First-principles data

According to r²SCAN, TiNb2Si3Ge3 [C2] has a mean separation ⟨d⟩ between germanium and its 10 closest neighbors of 2.736 Å and a mean separation ⟨d⟩ between silicon and its 10 closest neighbors of 2.734 Å. At the MACE-MPA-0 (machine-learned potential) level, In2Al2PSb2As [Cmm2] shows an E_form of -0.23 eV atom⁻¹. Experimentally, undoped TaKO3 (perovskite, Pm-3m) has a band gap of 3.5 eV (approximate). According to HSE06, Ru_{Ta} in TaKO3 [Pm-3m] (1 in 8) has a calculated maximum bandgap in the neighbourhood of the Fermi energy of 1.998 eV, a calculated energy gap between occupied and unoccupied states of 1.998 eV, a net spin magnetisation per cell of 3 Bohr magnetons and a largest local spin magnetic moment μ_spin of 1.779 Bohr magnetons. At the TM level, Cu_{Au} (next to 8 Au and 4 Mo) in Au2NiMo [P4mm] (1 in 16) (remark: doubtful: the cells may differ in a second way, such as a distortion that only some of them made, so their differences needn't come from the stated change) shows an electronic DOS in a window of about ±0.4 eV centered on the Fermi energy of 0.652 states/eV per atom. At the r²SCAN level, Mg_{Sc}× (13-fold site) in CuSc4Mg3 [P4/mmm] (32-atom cell) shows an electronic DOS in a window of about ±0.4 eV centered on the Fermi energy of 0.886 states/eV per atom. According to PBEsol, the (0001) surface plane of hexagonal BiK3 [P6_3/mmc] (10.9 Å film) has an ionisation energy of 2.43 eV. At the PBEsol level, a neutral Ge vacancy in SrCuGe [P63/mmc] (24-atom cell, from the pure elements) shows a defect formation enthalpy ΔH_f of 1.79 eV. At the AM05 level, the (11-20) surface plane of ZnPtSr [P6_3/mmc] (8.7 Å film) (remark: doubtful) shows an electronic DOS in a window of about ±0.2 eV centered on the Fermi energy of 0.378 states/eV per atom. According to PBEsol, Co7RuNb2Ta2 [C2/m] has a cell parameter a of 8.291 Å, a unit-cell edge length b of 4.724 Å and a lattice parameter c of 8.178 Å. According to rev-vdW-DF2, the (110) surface plane of In2AuPd [Fm-3m] (7.0 Å film) (remark: doubtful: it includes the strain energy of another functional's geometry) has a specific surface energy of 0.67 J m⁻². At the optB88-vdW level, the (110) surface plane of IrV3 [Fm-3m] (10.5 Å film) shows an electronic DOS in a window of about ±0.2 eV centered on the Fermi energy of 0.960 states/eV per atom. At the r²SCAN level, the (001) surface of Ni8Te [I4/mmm] (3.6 Å film) shows an average nearest-neighbor distance ⟨d_NN⟩ of 2.402 Å, a height difference between the highest and lowest nuclei in the film of 2.833 Å and a minimum nearest-neighbour distance of 2.351 Å. At the r²SCAN level, the (001) surface plane of Rh5Cr2 [C2/c] (13.5 Å film) (remark: doubtful) shows an electronic DOS in a window of about ±0.2 eV centered on the Fermi energy of 1.063 states/eV per atom, a spin polarization around the Fermi energy of 34.75 % and a largest local spin magnetic moment μ_spin of 3.430 Bohr magnetons. At the PBEsol level, Pt4Rh3Ru2 [C2/m] shows an E_form of -0.03 eV atom⁻¹. According to PBEsol, Pd2Ni3 [R-3m] has a bulk modulus B_0 of 213 GPa. According to HSE06+D3(BJ), Ta2Hf3S5Se5 [P3m1] has an electronic DOS in a window of about ±0.4 eV centered on the Fermi energy of 0.256 states/eV per atom. At the r2SCAN+D3(BJ)-ATM level, S_{Se} (site 4 of 6) in Pt5Se6Te4 [P3m1] (1 in 18) shows an electronic DOS in a window of about ±0.4 eV centered on the Fermi energy of 0.301 states/eV per atom. At the r²SCAN level, AlY3O6 [R-3] shows a cell parameter a of 9.248 Å and a lattice parameter c of 10.57 Å. According to rev-vdW-DF2, the (11-20) surface plane of Ca4N2BrI [R-3m] (3.7 Å film) has an ionisation energy of 3.45 eV. According to MS-PBEl, Sn substituting for Zr in ZrTa2NbN4 [P4mm] (1 in 4) has an electronic DOS in a window of about ±0.4 eV centered on the Fermi energy of 0.377 states/eV per atom. At the r²SCAN level, a neutral Nb interstitial in Ti2TaNbC2 [P3m1] (48-atom cell) shows an electronic DOS in a window of about ±0.4 eV centered on the Fermi energy of 0.601 states/eV per atom. At the r²SCAN level, Ge_{As} in Al3AgAs2Se2 [P-4m2] (1 in 8) shows a cell parameter a of 3.982 Å, a lattice parameter c of 12.03 Å, an average distance from the dopant site to its 4 nearest neighbors of 2.446 Å and an atomic volume change ΔΩ/Ω_0 of 0.181 %. According to PBEsol, Co_{Mo} in MoTaN [P4/nmm] (1 in 8) has an electronic DOS in a window of about ±0.4 eV centered on the Fermi energy of 0.384 states/eV per atom, a spin polarization around the Fermi energy of 6.27 %, a net spin magnetisation per cell of 1.643 Bohr magnetons and a largest local spin magnetic moment μ_spin of 1.140 Bohr magnetons. According to r²SCAN, Br_{Cl} in KClF6 [R-3] (1 in 4) has a cell parameter a of 7.373 Å, a lattice parameter c of 7.125 Å, an average distance from the dopant site to its 6 nearest neighbors of 1.881 Å and an atomic volume change ΔΩ/Ω_0 of 1.397 %.